First-principles data

## O vacancy near the interface of SiO$_{2}$ on the (0001) and (000-1) faces of 4H-SiC, 2.6 Å into the amorphous SiO2 from interface 2, the C face, (000-1), of 4H-SiC against SiO2, total charge 0, reaction: Si-Si + H2 → Si-H + H-Si
r2SCAN+rVV10 results
remark: one path at one site in one model; not checked against measurements
forward barrier: 2.03 eV
reverse barrier: 3.28 eV
reaction energy (final less initial state): -1.25 eV

## near-interface Si dangling-bond defect backed by one Si and two O in SiO$_{2}$ on Si(110), 1.4 Å into the amorphous SiO2 from interface 1, total charge 0, reaction: Si-F + H2O → Si-OH + HF
DFT-HSE06 results
remark: one path at one site in one model; a route with other bond changes is lower; not checked against measurements
forward barrier: 1.85 eV